Crystal, Case, Theory, Remark, log10(R_Cu(111)/R_Si3N4) for uptake at 150 °C, log10(R_Cu(111)/R_Si3N4) for uptake at 250 °C
Cu(111) (bare) against a-Si3N4 terminated by NH2 at 4.3 per nm² and NH at 4.3 per nm², "initial uptake of tetrakis(tert-butoxo)hafnium after the inhibitor butanethiol (100 Pa; a layer with a one-molecule gap in each cell wherever it stays), precursor pressure at the surface 10 Pa", transition-state theory on r²SCAN+rVV10 (no better than guessing on published processes), "this method missed its lab check on sticking probabilities; first steps on ideal surfaces, not a film's selectivity; one patch of a glass that a learned potential made; the slab has a lower form; this approach missed its lab check on selectivity; uptake on Cu(111) may be too high", -29.4, -24.3